Calculated properties

Formula & Space group & Method & Remark & Directionally averaged hole effective mass (harmonic mean) [m0] \\
\hline
CsSr2O6I & #146 & DFT (r2SCAN) & doubtful & 4.592 \\
K3ScH6 & #12 & DFT (r2SCAN) & - & 1.887 \\